First-principles data

We ran vdW-DF-cx on CdSn₂Te₃ [C2/c] (on the lattice of Sn2GeTe3) and found that its computed Eg is 0.00 eV.

We ran DFT-PBEsol on CoNiSn₂Sr [P4/nmm] (+1% biaxial strain in the (001) plane) and found that its density of states within about 0.2 eV of the Fermi energy is 0.845 states/eV per atom, its energy relative to the unstrained structure is 0.908 meV/atom and its average in-plane normal stress (+ tensile, − compressive) is 0.863 GPa.

We ran hybrid DFT (HSE06) on O₆Sr₂TiZr [C2/m] and found that its ΔHf is -3.34 eV atom⁻¹.

We ran DFT-PBEsol on Fe₂Ir₅RhZr₈ [Cm] and found that its mean distance between the iron site and the 11 closest atoms is 2.828 Å.

We ran MACE-MPA-0 (machine-learned potential) on Ba₃CoCu₂La₆ [P3̄1m] (P-31m order with 67% unlike pairs) and found that its atomic volume is 39.2 Å^3/atom.

We ran hybrid DFT (HSE06) on Co₂Ge₃Hf₃W [Amm2] and found that its ΔHf is -0.46 eV atom⁻¹.

When Bi₂CaHfO₆ [R3] is calculated with DFT-PBEsol, the frequency of the lowest Γ-point optical mode (negative values denote imaginary frequencies) is 76.15 cm⁻¹, the mean clamped-ion dielectric constant is 5.657, the orientationally averaged refractive index in the long-wavelength limit is 2.378 and the double refraction (ne − no) is -0.070.

We ran DFT (LDA) on AgF₆Mn [R3̄] (on the lattice of ReAgF6) and found that its net spin moment is 0.25 μB per atom.

When BaSiF6 [R-3] (on the lattice of SrSiF6) is calculated with DFT (LDA) (remark: doubtful), the hole effective mass mh* harmonically averaged over directions is 2.161 mₑ.

When FeMn₄Ni₄Pt [P4mm] (+1.6% biaxial strain in the (001) plane, other dimensions held) is calculated with AM05, the density of states within about 0.2 eV of the Fermi energy is 0.847 states/eV per atom, the spin polarization near the Fermi level is -31.48 % and the largest on-site spin moment is 3.461 Bohr magnetons.

When BeMg₃S₃Te [Amm2] is calculated with DFT-PBEsol, the atomic volume is 22.5 Å^3/atom.

We ran DFT (r2SCAN) on Cu₂Se₂SnTe [Imm2] (on the lattice of Cu2SnS2Te) and found that its computed Eg is 0.15 eV.